Simulation summary

Task: estimate the r²SCAN+rVV10 result for CuCl4 (space group P21/c, No. 14) (remark: the magnetic order is undecided).
Answer: net magnetic moment μ 0.00 μB/atom

Q: What does r²SCAN+rVV10 give for CsMnTe2 (space group I-4m2, No. 119)?
A: The crystallographic density Dx is 5.00 g/cm³, the energy above the convex hull of competing phases is 153 meV/atom, the cohesive energy of the solid is 3.07 eV atom⁻¹ and the electronic DOS g(EF) is 0.40 per eV per atom.